B replacing N (B_N) in wurtzite AlN was studied in r2SCAN meta-GGA (remark: this charge state isn't settled), where its Bader charge of the B atom (defect charge +4) equals 0.76 e, its Bader charge of the B atom (defect charge +3) equals 0.18 e, its Bader charge of the B atom (defect charge +1) equals -1.80 e, its Bader charge of the B atom (defect charge 0) equals -2.38 e, its Bader charge of the B atom (defect charge -1) equals -2.95 e and its Bader charge of the B atom (defect charge -2) equals -3.55 e.

the reaction Al(CH3)2Cl* → Al(CH3)2* + Cl* on Al-terminated γ-TiAl(110) precovered with 8.8 Cl per nm² (supercell area of 1.37 nm²) was studied in harmonic transition-state theory on r²SCAN+rVV10//rev-vdW-DF2 (remark: the same calculation in rev-vdW-DF2 missed its lab check on clean surfaces' barriers; the surface itself rearranges; the layer rearranges into a lower form than its reference; an adsorbed state may be short-lived; the barrier may be far too high, as the path may not begin at the reactant's lowest pose; counts from the reactant's rearranged layer; the search may have missed a lower arrangement of the layer; may include a further rebuilding of the surface; the layer is metastable; getting through the layer probably has a higher barrier; the slab's lower magnetic state isn't used; may be too fast, as any rise to the separated fragments isn't counted), where its log10 of the forward rate constant in s⁻¹ (200 °C) equals -0.8, its log10 of the forward rate constant in s⁻¹ (300 °C) equals 1.0 and its log10 of the forward rate constant in s⁻¹ (400 °C) equals 2.3.